S4SiSn2 (space group P21/c), antimony incorporated on the tin sublattice (Sb_Sn) (3-fold site), 1 out of 8; SevenNet-l3i5 (machine-learned potential) (remark: doubtful: it includes the strain energy of another functional's geometry); substitution energy: 1.07 eV
HfZrS4 (space group P-3m1), Sb substituting for S (next to 3 Hf), 1 in 16; LDA (remark: doubtful: it includes the strain energy of another functional's geometry); substitution energy: 3.33 eV
Ca4SiGe (space group P4/mmm), Bi substituting for Ge, 1 in 4; PBE (remark: doubtful: it includes the strain energy of another functional's geometry); substitution energy: -0.15 eV
AlCsO2 (space group I41/amd), mercury incorporated on the aluminum sublattice (Hg_Al), 1-in-8 doping, with -1% equibiaxial strain parallel to (001); PET-OMat-S (machine-learned potential); substitution energy: 8.98 eV
1T-TiS2 (space group P-3m1), Ta substituting for Ti, 1 in 9; r2SCAN+D3(BJ); substitution energy: 0.81 eV
WTe2, Re substituting for W in a sheet, 1 in 12; SevenNet-0 (machine-learned potential); substitution energy: -0.01 eV
LiMg2Pt (space group R-3m), indium incorporated on the lithium sublattice (In_Li), 1-in-8 doping, with +2% equibiaxial strain parallel to (111); PBE; substitution energy: 0.64 eV
NaNbO6W (space group R3), vanadium incorporated on the tungsten sublattice, 1 out of 4; PBE; substitution energy: 1.82 eV